AM05 run on molybdenum disilicide (space group No. 69), neutral Si-on-Mo antisite defect (SiMo), in-plane strain: +0.75% biaxial, plane: (110), cell size: 27 atoms, μ_Si at the Si-rich limit (remark: doubtful: it includes the strain energy of another functional's geometry) finished: formation energy = 2.91 eV
PBEsol+D3 run on ordered Ge0.5Si2.5N4 (space group No. 82), neutral missing Si atom (VSi) (site 2 of 2), pure-element reservoirs, 28-atom supercell (remark: doubtful: it includes the strain energy of another functional's geometry) finished: formation energy = 10.37 eV